First-principles data

Task: estimate the CCSD(T)//ωB97X-D3(BJ) result for cleavage of the BCl₂–NH₃ bond in gas-phase BCl₂(NH₃) (remark: not checked against measurements).
Answer: bond dissociation energy (BDE) at 0 K 1.07 eV